Simulation summary

Compound	Symmetry	Case	Method	Remark	Result
a vacancy of Si in free-standing monolayer WSi2N4	-	-	r²SCAN+rVV10 + SOC	a shallow level, mostly set by the cell's size; depends on the cell's size; such values missed their lab check	(-1/0) level relative to the valence band maximum 0.18 eV; (-1/0) level's depth below the conduction band minimum 2.05 eV; (0/-1) charge transition level relative to the vacuum level -5.04 eV
monoclinic HfO2	No. 14	complex of a Nb atom occupying a Hf lattice site and an O vacancy, on the O site with 4 Hf neighbours at a mean 2.20 Å, net spin 0 μB at charge +1 and 1 μB at charge 0	HISS	this method missed its lab check	(0/+1) level relative to the valence band maximum 4.36 eV; (0/+1) level's depth below the conduction band minimum 2.22 eV
V_W point defect in a suspended 2H-WSe2 monolayer	-	-	r²SCAN+rVV10 + SOC	such values missed their lab check	(0/+1) level relative to the valence band maximum -0.26 eV; (0/+1) level's depth below the conduction band minimum 1.67 eV; (+1/0) charge transition level relative to the vacuum level -5.34 eV; (-1/0) level relative to the valence band maximum 0.70 eV; (-1/0) level's depth below the conduction band minimum 0.71 eV; (0/-1) charge transition level relative to the vacuum level -4.38 eV
zinc-blende GeSi	No. 216	N atom occupying a Ge lattice site	DD-RSH-CAM	a charge may not be stable; this method missed its lab check	(0/+1) level relative to the valence band maximum 0.01 eV; (0/+1) level's depth below the conduction band minimum 1.00 eV
hexagonal BN	-	Sn atom occupying a B lattice site	DD-RSH-CAM	this method missed its lab check	(0/+1) level relative to the valence band maximum 3.20 eV; (0/+1) level's depth below the conduction band minimum 3.53 eV; (-1/0) level relative to the valence band maximum 3.56 eV; (-1/0) level's depth below the conduction band minimum 3.17 eV
rutile MgF2	No. 136	As atom occupying a F lattice site	DD-RSH-CAM	the host's gap may be too wide	(+2/+3) level relative to the valence band maximum 6.67 eV; (+2/+3) level's depth below the conduction band minimum 7.53 eV; (+1/+2) level relative to the valence band maximum 7.94 eV; (+1/+2) level's depth below the conduction band minimum 6.26 eV; (0/+1) level relative to the valence band maximum 8.71 eV; (0/+1) level's depth below the conduction band minimum 5.49 eV
2H-WS2	No. 194	Ba atom occupying a W lattice site	r²SCAN+rVV10 with HSE06 band edges	not converged with the cell's size; a charge may not be stable	(0/+1) level relative to the valence band maximum 0.04 eV; (0/+1) level's depth below the conduction band minimum 1.54 eV
beta-Ga2O3	C2/m	Ni on Ga's site, on the 4i site with 6 O neighbours at a mean 2.00 Å	G₀W₀@r²SCAN + r²SCAN relaxation energies	less sure for a partly filled d or f shell; the host's gap may be too narrow; not converged with the cell's size; not checked against measurements	(0/+1) level relative to the valence band maximum 1.84 eV
bixbyite Y2O3	-	S atom occupying an O lattice site	HSE06	the host's gap may be too narrow	(+2/+4) level relative to the valence band maximum 1.04 eV; (+2/+4) level's depth below the conduction band minimum 4.61 eV; (0/+2) level relative to the valence band maximum 1.73 eV; (0/+2) level's depth below the conduction band minimum 3.92 eV
hafnon (HfSiO4)	-	Hf vacancy, net spin 1 μB at charge -1 and 0 μB at charge -2	r2SCAN	one charge is never the lowest (negative U); this method missed its lab check	(-2/-1) level relative to the valence band maximum 0.83 eV; (-2/-1) level's depth below the conduction band minimum 5.17 eV
4H-SiC	-	O at an interstitial site, in its lowest form at each charge	DD-r²SCAN	not checked against measurements	(-2/0) level relative to the valence band maximum 2.57 eV; d(E_T − E_V)/dp, 0/-2 level 1 meV/GPa; pressure coefficient of E_C − ε(0/-2) 2 meV/GPa
single Na atom inserted into an organosilicate glass network (SiCOH) with a 2:3 ratio of methyl groups to Si atoms	-	mean over cells' lowest sites	r2SCAN	not checked against measurements; the glass is a bond-switching model; charge or spin leaves the guest in some cells	(0/+1) level relative to the valence band maximum 5.49 eV